r2SCAN+rVV10 run on Br₅In₂LiSr [No. 36] finished: shortest Li–Br bond length = 2.47 Å, shortest Sr–Br bond length = 3.02 Å, shortest In–Br bond length = 3.19 Å
r2SCAN run on AtFrO₆Pt [No. 149] finished: V_zz(Fr) = -37.3 ×10²¹ V/m², η_Q(Fr) = 0.00, V_zz(At) = 20.7 ×10²¹ V/m², η_Q(At) = 0.00, V_zz(O) = -14.8 ×10²¹ V/m², η_Q(O) = 0.60